Simulation summary

Crystal, Symmetry, Theory, Enthalpy of formation [eV per atom]
InSbSe3, #36, r²SCAN+rVV10, -0.47
Hg4BeSe5, I-4, r²SCAN+rVV10, -0.36
betaI-lithium cobalt silicate, -, r²SCAN+U, -2.45
Sc3AsTe3, #176, r²SCAN+rVV10, -1.41
YGaTeO6, P-31c, DFT-r2SCAN, -2.25
Sr2YFe2AlO7, #46, r²SCAN+U, -2.81
RbCr3S5, #12, DFT-r2SCAN, -1.18
lithium hexafluorohafnate, #162, DFT-r2SCAN, -3.71
HgCd3Se4, #215, r²SCAN+rVV10, -0.60
SrCaMgAsP, #36, r²SCAN+rVV10, -1.29
Ti2Rh, #139, DFT-r2SCAN, -0.67
Er2(SeO3)3, P-1, DFT-r2SCAN, -2.06
Mg2B25, #118, DFT-r2SCAN, -0.10
NH4NaPO3F·H2O, Pc, r²SCAN+rVV10, -1.52
PrCrTeO6, P-31c, r²SCAN+U, -2.36
NaLiSe, #62, DFT-r2SCAN, -1.36
ScUS3, #63, DFT-r2SCAN, -2.10
Mg3ZnO4, #47, DFT-r2SCAN, -2.62
SmNiP, #194, DFT-r2SCAN, -1.31
Bi2Cu2O2TeSe, #99, DFT-r2SCAN, -0.66
Li4Ga3Si3O12Br, P-43n, DFT-r2SCAN, -2.52
Yb2IrGe2, #12, DFT-r2SCAN, -0.87
CuCd2GaS4, #8, DFT-r2SCAN, -0.69
Cs2Rb3KI6, #12, r²SCAN+rVV10, -1.72
SrAl2SiO3N2, #19, DFT-r2SCAN, -2.55
MgAlCrO4, #74, r²SCAN+U, -2.98
V2O(PO4), I41/amd, DFT-r2SCAN, -2.54
Pd3Se4, #227, DFT-r2SCAN, -0.33
Na2HgO2, #139, DFT-r2SCAN, -1.21
La2Ti3O9, #12, DFT-r2SCAN, -3.54
KNaLaTaO5, P4/nmm, DFT-r2SCAN, -3.00
langasite-type La3Ga5SnO14, -, DFT-r2SCAN, -2.65